Calculations on the reaction Ti(C6H6)2(g) + Si2H6(g) → TiSi2(s) + C6H6(g) + 3 C2H2(g) + 3 H2(g) with ωB97M-V with measured sublimation enthalpies and rev-vdW-DF2's formation energy of the solid (remark: this method missed its lab check) yield a 298 K reaction enthalpy of 3.51 eV.